Within PET-MAD-S 1.6 (machine-learned potential), Au substituting for Ag in Cu₂Ag (space group P-3m1, no. 164) (substituted fraction x = 1/9) is found to have a ΔE_sub of -0.29 eV.